Calculations on solid La(C9H15O2)3(bipy) (C9H15O2 has SMILES CC(C)C(=O)C=C([O-])C(C)C) (molecular crystal, space group P-1, Z = 4 in the primitive cell, hypothetical structure based on the Er analogue) with rev-vdW-DF2 yield a mean La–O bond distance of 2.464 Å, a mean La–N bond distance of 2.732 Å, a shortest intermolecular O···H distance of 2.26 Å, a shortest intermolecular C···H distance of 2.59 Å, a shortest intermolecular hydrogen–hydrogen contact distance of 2.17 Å and a shortest intermolecular La···C distance of 4.03 Å.